Computed values

optB88-vdW predicts that V_In⁰ in YSc2InN [#123] (30-atom cell, from the pure elements) (remark: doubtful: it includes the strain energy of another functional's geometry) has a defect formation energy of 3.8 eV.